First-principles data

r2SCAN predicts that Y2Rh3Ga5 [No. 72] has an interband ε2 (0.5 eV) of 60, an interband ε2 (0.75 eV) of 39, an interband ε2 (1 eV) of 31, an interband ε2 (1.25 eV) of 26, an interband ε2 (1.5 eV) of 21 and an interband ε2 (2 eV) of 17. r2SCAN predicts that PdCu3Zn4 [No. 123] has an interband ε2 (0.5 eV) of 42, an interband ε2 (0.75 eV) of 24, an interband ε2 (1 eV) of 11, an interband ε2 (1.25 eV) of 4.2, an interband ε2 (1.5 eV) of 2.7 and an interband ε2 (2 eV) of 1.4. r²SCAN+rVV10 predicts that MnTaTe4 [P-3m1] has an interband ε2 (3 eV) of 7.8 and an interband ε2 (5 eV) of 8.6. r2SCAN predicts that Sc2Ni3Rh3 [No. 47] has an interband ε2 (0.5 eV) of 46, an interband ε2 (0.75 eV) of 48, an interband ε2 (1 eV) of 49, an interband ε2 (1.25 eV) of 41, an interband ε2 (1.5 eV) of 24 and an interband ε2 (2 eV) of 22. r2SCAN predicts that Ca2RhAg [P4/mmm] has an interband ε2 (3 eV) of 5.2 and an interband ε2 (5 eV) of 4.6. r2SCAN gives Y2PtAu3 [No. 25] an interband ε2 (3 eV) of 10 and an interband ε2 (5 eV) of 7.2. r2SCAN gives Rh2Pt2Cu [No. 12] an interband ε2 (3 eV) of 14 and an interband ε2 (5 eV) of 4.9. r2SCAN gives Zr3Ir2PdZnGa2 [Amm2] an interband ε2 (0.5 eV) of 92, an interband ε2 (0.75 eV) of 40, an interband ε2 (1 eV) of 21, an interband ε2 (1.25 eV) of 19, an interband ε2 (1.5 eV) of 19 and an interband ε2 (2 eV) of 23. r2SCAN predicts that Li4Ag4Au [No. 139] has an interband ε2 (0.5 eV) of 91, an interband ε2 (0.75 eV) of 55, an interband ε2 (1 eV) of 36, an interband ε2 (1.25 eV) of 23, an interband ε2 (1.5 eV) of 14 and an interband ε2 (2 eV) of 5.2. r2SCAN predicts that TiNbC2 [No. 123] has an interband ε2 (3 eV) of 17 and an interband ε2 (5 eV) of 11. r²SCAN+rVV10 gives Sn2SbSe3 [Immm] an interband ε2 (3 eV) of 13 and an interband ε2 (5 eV) of 3.3. r2SCAN predicts that Pd5Ag [No. 65] has an interband ε2 (3 eV) of 9.4 and an interband ε2 (5 eV) of 5.0. r2SCAN gives Ru2GaB2 [No. 139] an interband ε2 (3 eV) of 17 and an interband ε2 (5 eV) of 11. r2SCAN gives Ba2IrAuC [No. 123] an interband ε2 (3 eV) of 5.7 and an interband ε2 (5 eV) of 5.6. r2SCAN gives ScMgZr [No. 129] an interband ε2 (3 eV) of 15 and an interband ε2 (5 eV) of 3.6. r2SCAN gives Sr2ScPt4Sn3 [No. 115] an interband ε2 (3 eV) of 11 and an interband ε2 (5 eV) of 5.9. r2SCAN predicts that Co3Rh [P63/mmc] has an interband ε2 (3 eV) of 16 and an interband ε2 (5 eV) of 6.1. r2SCAN predicts that CaPdCuAl [R3m] has an interband ε2 (3 eV) of 4.7 and an interband ε2 (5 eV) of 5.3. r2SCAN gives Cu6ZnGa2 [No. 12] an interband ε2 (3 eV) of 9.9 and an interband ε2 (5 eV) of 7.3. r2SCAN gives RuZnSi4 [No. 140] an interband ε2 (0.5 eV) of 8.8, an interband ε2 (0.75 eV) of 5.6, an interband ε2 (1 eV) of 6.7, an interband ε2 (1.25 eV) of 13, an interband ε2 (1.5 eV) of 21 and an interband ε2 (2 eV) of 26. r2SCAN predicts that ordered Sr0.5Ca0.5NiIn2 [No. 38] has an interband ε2 (0.5 eV) of 47, an interband ε2 (0.75 eV) of 38, an interband ε2 (1 eV) of 31, an interband ε2 (1.25 eV) of 20, an interband ε2 (1.5 eV) of 17 and an interband ε2 (2 eV) of 17. r²SCAN+rVV10 predicts that SbTe5 [P2/m] has an interband ε2 (3 eV) of 6.6 and an interband ε2 (5 eV) of 1.9. r²SCAN+rVV10 gives BaCuSnSb [No. 63] an interband ε2 (0.5 eV) of 47, an interband ε2 (0.75 eV) of 37, an interband ε2 (1 eV) of 22, an interband ε2 (1.25 eV) of 21, an interband ε2 (1.5 eV) of 20 and an interband ε2 (2 eV) of 14. r2SCAN predicts that Ni6Ga8Si [R-3] has an interband ε2 (0.5 eV) of 28, an interband ε2 (0.75 eV) of 9.2, an interband ε2 (1 eV) of 12, an interband ε2 (1.25 eV) of 19, an interband ε2 (1.5 eV) of 20 and an interband ε2 (2 eV) of 18. r2SCAN predicts that Mg2Pd2Pt4B [No. 139] has an interband ε2 (3 eV) of 11 and an interband ε2 (5 eV) of 5.8. r2SCAN predicts that Zr4AlGeC2 [No. 187] has an interband ε2 (3 eV) of 13 and an interband ε2 (5 eV) of 9.3. r2SCAN gives HfNbGa2 [No. 38] an interband ε2 (3 eV) of 13 and an interband ε2 (5 eV) of 10. r2SCAN predicts that SrAu [No. 11] has an interband ε2 (0.5 eV) of 48, an interband ε2 (0.75 eV) of 40, an interband ε2 (1 eV) of 35, an interband ε2 (1.25 eV) of 22, an interband ε2 (1.5 eV) of 12 and an interband ε2 (2 eV) of 6.8. r2SCAN gives Zr2TiPd4P4 [No. 6] an interband ε2 (0.5 eV) of 22, an interband ε2 (0.75 eV) of 28, an interband ε2 (1 eV) of 30, an interband ε2 (1.25 eV) of 26, an interband ε2 (1.5 eV) of 26 and an interband ε2 (2 eV) of 23. r2SCAN predicts that Y3Ga2Al7 [No. 65] has an interband ε2 (0.5 eV) of 70, an interband ε2 (0.75 eV) of 54, an interband ε2 (1 eV) of 39, an interband ε2 (1.25 eV) of 39, an interband ε2 (1.5 eV) of 33 and an interband ε2 (2 eV) of 24. r2SCAN gives Ba2Mg3Ga [R-3m] an interband ε2 (3 eV) of 9.0 and an interband ε2 (5 eV) of 2.6. r2SCAN predicts that MnCo2Zn [No. 44] has an interband ε2 (0.5 eV) of 20, an interband ε2 (0.75 eV) of 25, an interband ε2 (1 eV) of 19, an interband ε2 (1.25 eV) of 18, an interband ε2 (1.5 eV) of 22 and an interband ε2 (2 eV) of 15.